1. La₂FeAlO₆ (P4/mmm): GGA-PBEsol average DOS within approximately ±0.2 eV of the Fermi level 0.252 states/eV per atom, degree of spin polarisation around E_F -57.75 %
2. TiV₂NbO₈ (C2/m), +1% biaxial strain parallel to (010): GGA-PBEsol average DOS within approximately ±0.4 eV of the Fermi level 0.481 states/eV per atom, degree of spin polarisation around E_F 90.26 %, largest on-site spin moment 1.327 μ_B
3. Rb2KCrF6 (Fm-3m): WC largest on-site spin moment 2.552 μ_B
4. RuSi (P6₃/mmc): GGA-PBE average DOS within approximately ±0.2 eV of the Fermi level 0.312 states/eV per atom, average electron speed at the Fermi level 4.441 10⁵ m/s, E − E(P213) 598.6 meV per atom
5. NaFe₂O₃ (P3̄m1): GGA-PBE (remark: not the ground state) magnetization M 1.5 Bohr magnetons per atom
6. TaVSe₅ (Pm): GGA-PBEsol density 5.433 g cm⁻³, mean nearest-neighbour (NN) spacing 2.392 Å, length of lattice vector a 6.798 Å, unit cell dimension b 3.871 Å, unit-cell parameter c 7.605 Å, interaxial angle β in the conventional cell 106.8 deg
7. SnMo₃S₈ (P6̄m2): GGA-PBE average DOS within approximately ±0.4 eV of the Fermi level 0.086 states/eV per atom
8. SrSbBr (Fmmm): r2SCAN meta-GGA average DOS within approximately ±0.2 eV of the Fermi level 0.517 states/eV per atom
9. InGaAlSb₃ (Cm): PET-OMat-S+D3(BJ) (machine-learned potential) shear modulus (VRH average) 23.64 GPa, VRH Young's modulus 60.76 GPa
10. BaSrTi₂O₆ (Amm2), -1.5% biaxial strain parallel to (001): GGA-PBE atomic volume 13 Å³/atom
11. CaPbSn₂O₆ (Amm2): HSE06@PBE computed direct band gap 3.623 eV
12. BAs (P-6m2): HSE06 hybrid DFT computed bandgap energy 0.9 eV [experiment: BAs (zincblende, F-43m): band gap 1.82 eV]
13. CsSnBrI₂ perovskite (P4/mmm), -0.75% biaxial strain parallel to (001): PET-OMAD-S (machine-learned potential) atomic volume 43 Å³/atom
14. CoPt2RuSi4 (Pm), at 3 GPa: r2SCAN meta-GGA atomic volume 14 Å³/atom
15. Al₂Ga₃P₅ (R3m): GGA-PBE (remark: doubtful: it includes the strain energy of another functional's geometry) E_f -0.5 eV atom⁻¹
16. TiCrC (R3m): SCAN average DOS within approximately ±0.2 eV of the Fermi level 0.779 states/eV per atom, average electron speed at the Fermi level 2.517 10⁵ m/s